Calculated properties

gaseous Mn(C12H28NP2S2)2 (C12H28NP2S2 has SMILES CC(C)P(=S)(N=P([S-])(C(C)C)C(C)C)C(C)C), from the crystal with space group P1̄, 2 formula units per primitive cell / r2SCAN on an unrelaxed geometry taken from a crystal / energy of S = 3/2 above S = 5/2: 174 kJ/mol / energy of S = 1/2 above S = 5/2: 220 kJ/mol